amorphous Si-Al-O-N (cation ratio Si:Al = 60:40, N/(N+O) = 0.38) | r²SCAN with HSE06's shift (remark: a learned potential made the glass) | theoretical Tauc band gap: 5.50 eV | refractive index at 633 nm: 1.764
amorphous LaTiZrOx (La:Ti:Zr = 50:42:8) | r²SCAN with HSE06's shift (remark: a learned potential made the glass) | theoretical Tauc band gap: 4.58 eV | refractive index at 633 nm: 2.151
amorphous Si29Ge26Se45 | r²SCAN with HSE06's shift (remark: a learned potential made the glass; this method failed a lab check: Tauc gap, between like materials) | theoretical Tauc band gap: 1.20 eV
amorphous InSbTeSe (atomic ratio In:Sb:Te:Se = 10:30:10:50) | r²SCAN with HSE06's shift (remark: a learned potential made the glass; this method failed a lab check: Tauc gap, between like materials) | theoretical Tauc band gap: 1.20 eV
amorphous Ti58Si33Nb9 oxide | r²SCAN with HSE06's shift (remark: a learned potential made the glass) | theoretical Tauc band gap: 4.34 eV | refractive index at 633 nm: 2.020
amorphous Al36Hf35Zr29 oxide | r²SCAN with HSE06's shift (remark: a learned potential made the glass) | theoretical Tauc band gap: 5.38 eV | refractive index at 633 nm: 2.001
amorphous Si-Al-Ca-O-N (cation ratio Si:Al:Ca = 53:34:13, N/(N+O) = 0.2) | r²SCAN with HSE06's shift (remark: a learned potential made the glass) | theoretical Tauc band gap: 5.58 eV | refractive index at 633 nm: 1.668
amorphous Si-B-Al-O-N (cation ratio Si:B:Al = 35:34:31, N/(N+O) = 0.2) | r²SCAN with HSE06's shift (remark: a learned potential made the glass) | theoretical Tauc band gap: 6.00 eV | refractive index at 633 nm: 1.621